Computed values

[r2SCAN meta-GGA] orthorhombic Fe₅Ga₃ in Cmmm, #65: formation energy = -0.09 eV/atom
[r2SCAN meta-GGA] TiAg3 in P4/nmm, (001) surface: surface energy = 0.96 J/m2
[r2SCAN meta-GGA] trigonal Sn₃GeO₈ in P3₂21, #154: formation energy = -1.53 eV/atom
[DD-r2SCANH with spin-orbit coupling] BaLu2Te4 in Pnma: theoretical band gap = 1.46 eV
[r2SCAN+rVV10] tetragonal CuHg₂AlTe₄ in I4̄, #82, temperature: 300: lattice thermal conductivity along c at 300 K by the Boltzmann equation in r2SCAN = 1.25 W/(m K)
[r2SCAN meta-GGA] Cu3AsSe2S2 in Pmn21: volume = 19.6 Å³/atom
[vdW-DF3-opt2] monoclinic Ta₂NbMoTe₈ in Pm, #6: volume = 26.0 Å³/atom
[r2SCAN meta-GGA] monoclinic Ba₃Zn₂P₄ in C2/m, #12: shear modulus = 31 GPa, Young's modulus = 77 GPa
[r2SCAN meta-GGA] Sc12Ni6Bi in R-3: formation energy = -0.42 eV/atom
[r2SCAN meta-GGA] orthorhombic YCu₆In₆ in Immm, #71: bulk modulus = 98 GPa
[r2SCAN meta-GGA] Ba3MgIr2O9 in P63/mmc, (0001) surface: surface energy = 1.16 J/m2
[r2SCAN meta-GGA] hexagonal Ru₇B₃ in P6₃mc, #186: density = 10.84 g/cm³, energy above competing phases = 72 meV/atom, cohesive energy = 6.41 eV/atom, states at Fermi level = 0.81 per eV per atom; vs observed: density = 10.789 g/cm³ (X-ray)